DFT results

## ordered InAs0.5Sb0.5 in I-42d, (110) face, film thickness 13.4 Å
HSE results
remark: doubtful: it includes the strain energy of another functional's geometry
surface energy: 0.46 J/m²

## InGeTe in R-3m, sheet, 1 layer
optB86b-vdW results
electron affinity: 5.13 eV

## Sr2FeNiO6 in Fm-3m, neutral nickel on the iron site (NiFe), supercell of 40 atoms
r²SCAN results
mean outward shift of the defect site's first shell of neighbours: 0.020 Å
largest shift of a host atom: 0.022 Å

## L11 PdAg in R-3m, indium atom occupying a palladium lattice site (InPd), sublattice concentration 1/16
WC results
remark: doubtful
density of states within about 0.4 eV of the Fermi level: 0.481 states/eV per atom

## SrHF in P4/nmm, (101) surface, 13.3 Å film
LDA results
electron affinity: 2.17 eV

## Ni2Cu7 in P-31m, neutral nickel-site vacancy (VNi), Ni-rich limit, 27-atom supercell
SevenNet-l3i5 (machine-learned potential) results
formation energy: 1.02 eV

## FeCo2 in P-3m1, (11-20) face, film thickness 7.9 Å
PBEsol+DMFT results
largest lasting moment of a d shell in the paramagnet: 2.623 μB
largest instantaneous moment of a d shell: 2.815 μB

## Na8Cu5O10 in Cm, neutral copper-site vacancy (VCu) (site 2 of 3), supercell of 46 atoms
EV93 results
density of states within about 0.4 eV of the Fermi level: 0.236 states/eV per atom
spin polarisation near the Fermi level: 43.95 %
net spin moment of the cell: 2.987 μB
largest spin moment on one atom: 0.319 μB

## U2Ru2Sn in P4/mbm
GGA-PBEsol results
formation energy: -0.22 eV per atom

## Sc2Pd4Zn3 in C2/m
GGA-PBEsol results
volume: 15.2 Å³ per atom

## chalcopyrite ZnSnP2 in I-42d, Co substituting for Zn, 12.5% Co
r²SCAN results
net spin moment of the cell: 2.993 μB
largest spin moment on one atom: 2.153 μB

## AgCu2 in P-3m1, (11-20) face, film thickness 6.7 Å
HSE results
density of states within about 0.2 eV of the Fermi level: 0.217 states/eV per atom

## Ca6NiSb2 in P-62m
r²SCAN results
density of states within about 0.2 eV of the Fermi level: 0.630 states/eV per atom

## MnFe3PdNi in Pm
r2SCAN+rVV10 results
remark: doubtful: a reported test of magnetic order or of stability may not show what is said of it
largest spin moment on one atom: 3.654 μB

## La6AgIn5, slab cut parallel to the (010) plane, t_film ≈ 8 Å, surface ∥ parent {110}_cubic
GGA-PBEsol results
work function: 3.44 eV

## Co3Ni in P-6m2
optPBE-vdW results
density of states within about 0.4 eV of the Fermi level: 1.061 states/eV per atom
spin polarisation near the Fermi level: -54.95 %
largest spin moment on one atom: 1.553 μB

## TaW3S5Se3 in P1, neutral selenium-site vacancy (VSe) (site 1 of 3), supercell of 24 atoms
r2SCAN+D3(BJ) results
density of states within about 0.4 eV of the Fermi level: 0.282 states/eV per atom

## wurtz-stannite AgCd2GaS4, gold atom occupying a silver lattice site (AuAg), sublattice concentration 1/4
MACE-MPA-0 (machine-learned potential) results
substitution energy: 0.66 eV

## U2W in I4/mmm, (100) face, film thickness 8.5 Å
r²SCAN results
surface energy: 2.31 J/m²

## NbWSi2C4 in P3m1, (11-20) face, film thickness 6.3 Å
vdW-DF2 results
density of states within about 0.2 eV of the Fermi level: 0.202 states/eV per atom

## PdCu3Ag5 in Imm2
GGA-PBEsol results
density of states within about 0.4 eV of the Fermi level: 0.272 states/eV per atom
energy of mixing from PdCu8 and PdAg8 in the I4/mmm structure: 67.42 meV/atom

## ordered PdIn0.5Ga0.5 in P63/mmc
PET-OMAD-S (machine-learned potential) results
bulk modulus: 127 GPa

## L12 Pt3In in Pm-3m
r2SCAN+rVV10 results
density of states within about 0.4 eV of the Fermi level: 0.676 states/eV per atom

## IrPd3 in I4/mmm, (100) face, film thickness 3.9 Å
vdW-DF-cx results
work function: 5.11 eV